Computed values

| Crystal | System | Functional | Remark | Result |
|---|---|---|---|---|
| Ga2O3 with an amorphous structure | random O atom, defect-free | r2SCAN with a full core hole | such values missed their lab check; a learned potential made the glass | centroid of the O K-edge absorption (over 528 to 548 eV, with 1 eV broadening, calibrated to ZnO's measured peak, mean over the 56 sites where it's bonded to 3 Ga) 538.96 eV; centroid of the O K-edge absorption (over 528 to 548 eV, with 1 eV broadening, calibrated to ZnO's measured peak, mean over the 5 sites where it's bonded to 4 Ga) 538.96 eV |
| amorphous In-Ga-Zn oxide (In:Ga:Zn = 4:2:3) | hydroxyl's O at interstitial H (charge +1) | r2SCAN with a full core hole | such values missed their lab check; a learned potential made the glass; some sites aren't minima in HSE06; some sites include a lasting rearrangement of the glass | centroid of the O K-edge absorption (over 528 to 548 eV, with 1 eV broadening, calibrated to ZnO's measured peak, mean over the 4 sites where it's bonded to 3 In) 539.19 eV; shift of the onset of the O K-edge absorption (relative to the same atom without the defect, mean over 24 sites) 1.81 eV; shift of the onset of the O K-edge absorption (relative to the same atom without the defect, lowest of 24 sites) 0.93 eV; shift of the onset of the O K-edge absorption (relative to the same atom without the defect, highest of 24 sites) 2.51 eV; scatter (1σ) of the shift of the onset of the O K-edge absorption (over 24 sites) 0.39 eV |